Simulation summary

HSE06 predicts that the (11-20) surface of ZrCrAlC (P-6m2) (6.1 Å film) has a density of electronic states g(E) within roughly 0.2 eV on either side of the Fermi level of 0.289 states/eV per atom, a spin polarisation in the vicinity of the Fermi level of -9.65 % and a maximum site-projected spin moment of 2.499 μ_B. r2SCAN predicts that ScIrPtZn (F-43m) has a density of electronic states g(E) within roughly 0.4 eV on either side of the Fermi level of 0.336 states/eV per atom. r2SCAN gives a neutral Sc-site vacancy (site 2 of 2) in YSc3Al2N6 (P2/m) (supercell size: 24 atoms) (remark: doubtful: the moment doesn't fit the electron count, so bands are partly filled on this k-mesh) a total spin magnetic moment of the cell of 1.819 μ_B and a maximum site-projected spin moment of 0.226 μ_B. r2SCAN predicts that the (100) surface of AcHO2 (P21) (12.7 Å film) has a conduction band minimum below the vacuum level of 1.05 eV. HSE06 gives the (010) surface of Fe4Co3PtNi2 (Amm2) (5.4 Å film) (remark: doubtful) a density of electronic states g(E) within roughly 0.2 eV on either side of the Fermi level of 0.261 states/eV per atom and a spin polarisation in the vicinity of the Fermi level of -20.83 %. LDA gives a Pt-on-Ru substitution in RuAl5 (I4/mcm) (1 out of 8) (remark: doubtful: it includes the strain energy of another functional's geometry) a substitutional energy of -1.06 eV. r2SCAN predicts that a (100)-oriented SrSnS2 surface (P21/m) (8.4 Å thick) has a conduction band minimum below the vacuum level of 3.02 eV. r2SCAN gives the (110) surface of La2PtAs (Cmcm) (8.1 Å film) a mean nearest-neighbor separation of 2.900 Å, a film thickness t from the outermost nuclear positions of 7.119 Å and a smallest interatomic separation of 2.841 Å. r2SCAN predicts that a film with its surfaces parallel to the (010) planes of Co2Pt2NiAl (thickness t ≈ 7 Å (ordered-cell indices), Fe substitution at the outermost Al sites) has a work function Φ of 4.76 eV. r²SCAN+rVV10 gives WMoO6 (Pm) (remark: doubtful) a hole effective mass (harmonic mean over directions) of 1.706 m_e. PET-OMat-S (machine-learned potential) gives neutral antisite Ca on the Hf sublattice in CaHfCu4Al2 (P-6m2) (vs. pure elements, 32 atoms/cell) a ΔE_f of 0.90 eV. AM05 predicts that a (11-20)-oriented RbNaPb2As2 surface (P3m1) (8.5 Å thick) (remark: doubtful: it includes the strain energy of another functional's geometry) has a surface energy γ of 0.37 J m⁻². r2SCAN predicts that CoIr3Sb4P4 (P1) has a ΔH_f of -0.56 eV/atom. LDA gives neutral antisite W on the Cr sublattice in WCr4 (I4/m) (supercell size: 25 atoms) a density of electronic states g(E) within roughly 0.4 eV on either side of the Fermi level of 0.804 states/eV per atom. LDA predicts that a two-dimensional crystal of CaS2C2O6F6 (R-3) (2 layers thick) has an energy of cleavage of 0.23 J m⁻². HSE06 gives Na12P4SbSe15 (R3m) a theoretical largest gap near E_F of 0.978 eV, a theoretical HOMO-LUMO energy gap ΔE_HL of 0.000 eV and a maximum site-projected spin moment of 0.293 μ_B. r2SCAN gives Ba2SrNBi (P4/mmm) a lattice parameter along the a axis of 5.528 Å, a unit-cell edge length c of 5.292 Å, a density of 6.010 g cm⁻³, a mean nearest-neighbor separation of 2.929 Å and an average bond length from Sr to its 2 closest atoms of 2.646 Å. HSE06 predicts that a (100)-oriented IrPt surface (P4/nmm) (8.2 Å thick) has a density of electronic states g(E) within roughly 0.2 eV on either side of the Fermi level of 0.997 states/eV per atom. PBEsol gives a (110)-oriented In3As2Sb surface (Cmc21) (13.0 Å thick) a conduction band minimum below the vacuum level of 4.16 eV. r²SCAN+rVV10 gives a Hf-on-Fe substitution in B2 iron monosilicide (1 out of 16) a substitutional energy of 3.83 eV. r²SCAN+rVV10 predicts that a Mn-on-Sn substitution in rock-salt tin telluride (1 out of 16) has a total spin magnetic moment of the cell of 5 μ_B and a maximum site-projected spin moment of 4.601 μ_B. WC predicts that the (10-10) surface of NiGe (nickel germanide) (P6/mmm) (14.3 Å thick) (remark: doubtful: it includes the strain energy of another functional's geometry) has a surface energy γ of 1.63 J m⁻². HSEsol predicts that a (110)-oriented ScPd surface (Cmcm) (9.4 Å thick) has a density of electronic states g(E) within roughly 0.2 eV on either side of the Fermi level of 0.630 states/eV per atom. r2SCAN predicts that a (101)-oriented Lu2Cu2In surface (P4/mbm) (9.8 Å thick) has a surface energy γ of 1.46 J m⁻².